Simulation summary

According to DFT (PBEsol), AlGaPoSe4 in #82 has an electron band mass of 0.23 m_0.